Computed values

| crystal | space group | theory | result |
|---|---|---|---|
| Rh3Sb | P63/mmc | r2SCAN | DOS at the Fermi level 0.71 per eV per atom |
| Li4NCl | R-3m | r2SCAN | N 2p orbital occupancy per atom 5.0; normalized first moment of the occupied N 2p projected density of states about the VBM -1.06 eV; Cl 3p orbital occupancy per atom 5.7; normalized first moment of the occupied Cl 3p projected density of states about the VBM -5.54 eV |
| SrCoN | Pnma | r2SCAN | Co 3d orbital occupancy per atom 7.6; cobalt 3d band centre (filled states only, Fermi level at zero) -2.59 eV; N 2p orbital occupancy per atom 4.5; nitrogen 2p band centre (filled states only, Fermi level at zero) -3.76 eV |
| Ba2HTeF | I-4m2 | r²SCAN+rVV10 shifted to the HSE06 gap | n⊥c (λ = 589 nm) 2.30; refractive index nc at 589 nm 2.26 |
| C12H12Ag2CoN8 | P-421c | r²SCAN+rVV10 | VB effective density of states at 300 K 1e+21 cm^-3; splitting between the top valence band and the next same-spin band 0.00 eV; magnitude of the VBM offset between spin channels 0.09 eV |
| MgZr2F10 | C2/c | r²SCAN shifted to the HSE06 gap | refractive index at 589 nm in a direction 3° from the a axis 1.50; index of refraction at 589 nm almost perpendicular to the ab-plane 1.51; refractive index nb at 589 nm 1.53 |
| CrNiRuAl | F-43m | r2SCAN | shear modulus G 99.5 GPa; E-modulus 257 GPa; Poisson ratio 0.29; density 7.87 g cm⁻³; K 206 GPa; universal anisotropy index A^U 1.1 |
| K7O2Br3 | I4/mmm | HSE06 | calculated energy band gap 2.20 eV |